First-principles data

We ran DFT (r2SCAN) on Co2 Ni9 Rh1 (P4/mmm) and found that its calculated bandgap is 0.00 eV.
We ran DFT-PBEsol on C3 Hf2 O1 Zr2 (R-3m) (at 5 GPa) and found that its calculated bandgap is 0.00 eV.